At the PBE+D3(BJ) level, rhombohedral Ga1 In1 S2 (space group R3m) shows a calculated min. direct gap of 0.946 eV. At the HSE03 level, ScGaO3 (space group R-3) shows a calculated electronic band gap of 5.74 eV. According to HSE06@PBE, a (110)-oriented slab of B1 C2 P1 (~11 Å thick ({112} of the parent tetragonal lattice), outermost B replaced by In) has a calculated electronic band gap of 0.70 eV. According to GGA-PBE, cubic Si7 Sn1 (space group P-43m) has a G_Hill of 53.67 GPa, a Young's modulus (Voigt–Reuss–Hill average) of 131.2 GPa, a ΔE_mix vs. Fd-3m Si and Fd-3m Sn of 80.81 meV/atom, a Poisson's ratio (Hill) of 0.222, an empirically estimated Vickers hardness of 8.105 GPa and an aggregate compressional wave velocity V_P of 7.118 km s⁻¹. According to MACE-MPA-0 (machine-learned potential), β-cuprous aluminate has a formation energy from the elements of -2.02 eV per atom. According to GGA-PBEsol, a neutral Nb vacancy (next to 2 As and 4 P) in Nb2AsP (space group Imm2) (under -0.75% of biaxial strain in the (001) plane ({001} on the underlying tetragonal axes), 36-atom cell) has a mean density of states in a window of roughly ±0.4 eV centred on E_F of 0.445 states/eV per atom. At the r2SCAN meta-GGA level, triclinic Cs1 O1 Tl1 (space group P-1) shows an ε(0) of 10.9. According to GGA-PBE, a nanosheet of Cd1 I8 Mg3 has an electron affinity χ of 3.99 eV. According to optB88-vdW, neutral antisite sulfur on the chlorine sublattice (SCl) in monoclinic Cl2 Nb1 S2 (space group C2/m) (30-atom supercell) has a total magnetization of the cell of 1 μB and a maximum local spin moment of 0.371 μB. At the DFT-LDA level, P substituting for Se (site 4 of 4) in WMo3S4Se4 (space group P3m1) (25% P) (remark: doubtful) shows a total magnetization of the cell of 0.000 μB and a maximum local spin moment of 0.000 μB. According to GGA-PBE, A15 trimolybdenum silicide (space group Pm-3n) has a mean density of states in a window of roughly ±0.4 eV centred on E_F of 0.483 states/eV per atom. At the GGA-PBEsol level, trigonal Ge2 S1 Se2 Sn1 (space group P3m1) shows an a-axis lattice constant of 3.958 Å, a c-axis lattice parameter of 9.911 Å, a calculated density of 5.606 g/cm3, a mean nearest-neighbor separation of 2.706 Å and a smallest interatomic separation of 2.689 Å. At the GGA-PBEsol level, an orthorhombic C1 N1 Ti2(010) slab (space group Pmmn) (6.4-Å-thick slab) shows a mean density of states in a window of roughly ±0.2 eV centred on E_F of 0.296 states/eV per atom. At the DFT-LDA level, a sheet of BAs (space group P3m1) (4 layers) shows an electron band mass of 0.30 m_0. At the PBE+D3(BJ) level, a rhombohedral Na1 Sb1 Se1 Te1(11-20) slab (space group R3m) (6.3-Å-thick slab) shows an ionisation energy of 4.60 eV. At the PBEsol0 level, Cd2Zn4S3Te2Se (space group Cm) shows a calculated electronic band gap of 1.80 eV.